First-principles data

Formula; Symmetry; System; Theory; Result
FePd3B2; Fmm2; on the lattice of FeNi3B2; DFT-LDA; "D(E) averaged from about 0.2 eV below to about 0.2 eV above E_F 0.570 states/eV per atom; spin polarisation in the vicinity of the Fermi level -19.76 %; max. atomic spin moment m_s 1.192 Bohr magnetons"
SrAl4; I4/mmm; -; DFT (PBE); "D(E) averaged from about 0.2 eV below to about 0.2 eV above E_F 0.252 states/eV per atom; directionally averaged bare plasma frequency 4.305 eV; ħω_p,ab 5.001 eV; free-carrier plasma energy in the c direction 2.361 eV; mean ρ_0 × λ over crystal directions 22.07 10⁻¹⁶ Ω m²; in-plane ρλ product 16.84 10⁻¹⁶ Ω m²"